DFT results

Ti$_3$MnRu$_2$ (space group No. 123) was studied in r²SCAN, where its volume equals 14.4 A^3/atom.

Within r²SCAN, La$_2$Ni$_2$Sn (space group No. 65) is found to have a volume of 22.9 A^3/atom.

SrMg$_7$Ag$_5$ (space group No. 44) was studied in r²SCAN, where its volume equals 21.1 A^3/atom.

NaCrVSe4 (space group Pm) was studied in r²SCAN, where its volume equals 23.0 A^3/atom.